Simulation summary

Formula & Space group & Case & Functional & Workfunction [eV] \\
\hline
Ag1 Cu1(110) surface & #123 & thickness t = 8.2 Å & DFT (PBEsol) & 4.5 \\
Cu1 Mg6 Pd2(11$\bar{2}$0) surface & #164 & thickness t = 9.1 Å & optB88-vdW & 4.1 \\
Ge2 Sc7 Te2(010) surface & #44 & thickness t = 20.6 Å & r2SCAN+rVV10 & 3.8 \\
Ni2 P1 Si1 Y1(100) surface & #107 & thickness t = 7.7 Å & MS-B86bl & 4.0 \\
La1 Pd4 Sn2(001) surface & #136 & thickness t = 6.3 Å & DFT (r2SCAN) & 3.8 \\
Zr2TiNbN4 & P4mm & (110) surface, 8.9 Å film & hybrid DFT (HSE06) & 2.4 \\
Hf1 S2 Te2 Zr1 & - & Ti on the Hf site in a sheet, substituted fraction x = 1/6 & DFT (r2SCAN) & 5.1 \\
Ir1 Rh1 W1(010) surface & #11 & thickness t = 10.8 Å & r2SCAN+SOC & 5.1 \\